Computed values

[ωB97M(2) with measured sublimation enthalpies] reaction 1/2 [RuF5]2(g) + 5/2 HCOOH(g) → Ru(s) + 5/2 CO2(g) + 5 HF(g) (remark: the same calculation in ωB97M-V missed its lab check): reaction enthalpy at 298 K = -4.88 eV
[r2SCAN with spin–orbit coupling + Boltzmann transport with a constant mean free path] RhGe4 [No. 152], r2SCAN structure (remark: not checked against measurements): transverse orbital magnetoresistance Δρ/ρ (averaged over three axes, with field times mean free path at 100 T nm) = 2.0 %, transverse orbital magnetoresistance Δρ/ρ (averaged over three axes, with field times mean free path at 1000 T nm) = 77 %, longitudinal orbital magnetoresistance Δρ/ρ (averaged over three axes, with field times mean free path at 100 T nm) = 1.3 %, longitudinal orbital magnetoresistance Δρ/ρ (averaged over three axes, with field times mean free path at 1000 T nm) = 44 %
[transition-state theory on HSE06-D3(BJ)//r2SCAN+rVV10] amorphous SiO2 with 4.1 OH per nm², reaction [C5H9O2]* + HfCl4 → Cl* + [C5H9O2]HfCl3 at a full inhibitor layer of pivalic acid (bound by tBuCOOH + OH* → C5H9O2* + H2O; 2.8 per nm²), less one molecule per cell,, 1.45 nm² cell, gas at 10 Pa (remark: not checked against measurements; one patch of a glass that a learned potential made; the slab has a lower form; with estimated vibrations): log10 of the rate constant of the reaction from the adsorbed state in s⁻¹ (250 °C) = -3.5
[rev-vdW-DF2] SiF3 adsorbed on Si-terminated C54-TiSi2(111): net Bader charge on the adsorbate = -0.46 e, work function change on adsorption (one adsorbate per 1.36 nm²) = 0.67 eV, highest harmonic wavenumber of the adsorbate = 825 cm-1
[r²SCAN] polar orthorhombic ZrO2 (space group Pca2_1) with 12.5% of the cations replaced by Y and 12.5% by Ta, stress-free, one quasi-random Zr24Y4Ta4O64 cell, single domain, axis 1 the long one and 3 along the polarization as counted from fluorite (remark: not checked against measurements): elastic constant C11 = 298 GPa, elastic constant C22 = 367 GPa, elastic constant C33 = 356 GPa, elastic constant C23 = 117 GPa, elastic constant C13 = 83 GPa, elastic constant C12 = 113 GPa
[B2GP-PLYP-D3(BJ)//ωB97X-D3(BJ)] gas-phase dissociative electron attachment e⁻ + AlH(SiMe3) → AlH + SiMe3⁻ (remark: not checked against measurements): thermochemical threshold energy at 0 K = 0.76 eV
[transition-state theory on ωB97M-V//r2SCAN+rVV10] amorphous Si3N4 film surface with NH2 and NH site densities of 4.3 and 4.3 nm⁻², respectively, reaction [C4H10O3Si]H* + HfCl4 → [C4H10O3Si]HfCl3* + HCl at a full inhibitor layer of butyltrihydroxysilane (bound by Si(nBu)(OH)3 + NH2* → SiC4H11O3* + NH3; 3.4 per nm²), less one molecule per cell,, 1.16 nm² cell, gas at 10 Pa (remark: not checked against measurements; its edge-sharing tetrahedra may be unusually reactive; no saddle was found; one patch of a glass that a learned potential made; the products lie above the transition state; the reference layer relaxed to a lower form; the slab has a lower form; with estimated vibrations): log10 of the reaction probability per collision (250 °C) = 0.0
[PBEsol on rescaled r2SCAN geometries] nickel monosilicide (NiSi) [No. 62], interstitial H, under 1 bar of H2, if no compound forms (remark: not checked against measurements): log10 of the solubility in H atoms per host atom (100 °C) = -14.2, log10 of the solubility in H atoms per host atom (400 °C) = -9.5, log10 of the solubility in H atoms per host atom (800 °C) = -7.3
[r2SCAN+rVV10] clean amorphous HfO2 surface after O-to-S exchange at 10.0 sites per nm², 1.20 nm² cell (remark: a rebuilt layer, which a real surface needn't reach; one patch of a glass that a learned potential made; the slab may be too thin): number of broken back bonds in the cell = 2
[r²SCAN] amorphous InGaZnO4, Zn atom (bonded to 4 O; 2.36 Å from the defect) at interstitial H (charge -1; as a hydroxyl; nearest metals Zn at 2.4 Å, Zn at 2.4 Å, Zn at 2.4 Å, Zn at 2.9 Å and Zn at 3.0 Å) (remark: such values missed their lab check; a learned potential made the glass; metals trap two of the electrons, and in HSE06 such forms are almost never as stable as charge +1; includes a lasting rearrangement of the glass; the sign means little, as η is near 1): quadrupole coupling C_Q of ⁶⁷Zn = -19.9 MHz, field-gradient asymmetry η = 0.94
[LDA + Kubo-Greenwood on PBEsol geometries] cobalt disilicide (CoSi2) [No. 225], boron atoms randomly occupying silicon lattice sites, 2.9 per 100 lattice sites, or 4% of the Si sites, atoms at rest, averaged over directions (remark: not checked against measurements): residual resistivity = 59.8 μΩ cm, residual resistivity per defect concentration = 21 μΩ cm per % of sites
[r2SCAN+rVV10 on rev-vdW-DF2 geometries] clean alpha-Al2O3 (0001), ordered monolayer of the thiol C8H18S (R-SH → RS* + H*, R = octyl, H* on a surface anion) (remark: this kind of calculation missed its lab check): packing density with the lowest energy per molecule (out of 2.56, 3.41 and 5.11) = 2.56 molecules/nm²
[r2SCAN with a full core hole] amorphous In2O3, O atom (of a hydroxyl; neighbours In at 2.23 Å (which has 6 O), In at 2.32 Å (6 O), In at 2.33 Å (6 O); H at 0.970 Å; 0.97 Å from the defect) at interstitial H (charge +1; as a hydroxyl; nearest metals In at 2.5 Å, In at 2.6 Å, In at 2.7 Å, In at 2.8 Å and In at 3.0 Å), 1 eV broadening, energy scale calibrated to ZnO's measured peak (remark: not checked against measurements; a learned potential made the glass): peak cross-section of the O K-edge absorption (1st of 3 peaks) = 1.46 Mb, peak cross-section of the O K-edge absorption (2nd of 3 peaks) = 0.97 Mb, peak cross-section of the O K-edge absorption (3rd of 3 peaks) = 0.35 Mb
[PBE0-D3(BJ)//ωB97X-D3(BJ)] gas-phase dissociation Mo(NtBu)Me2 → MoMe2 + NtBu (remark: not checked against measurements): bond dissociation energy at 0 K = 4.32 eV
[HSE06-D3(BJ)//r2SCAN+rVV10] dimerized Si(100)-(2×1) with one terminal Si-H bond per dimer atom, etch step (*Si)SiBr3 → *SiBr + SiBr2(g) (SiBr2 leaving; once the site has reacted with 2 HBr), 1.18 nm² cell (remark: not checked against measurements; may include the relief of strain in an etched pit): reaction energy (to the adsorbed products, before desorption) = 1.36 eV
[RPBE//r2SCAN+rVV10] initially clean Al(100) after adsorption of 25.1 F atoms per nm², reaction HF(g) → F(surface) + 1/2 H2(g), 1.27 nm² cell (remark: r2SCAN+rVV10 missed its lab check; a rebuilt layer, which a real surface needn't reach): mean reaction energy (from zero up to this coverage) = -1.67 eV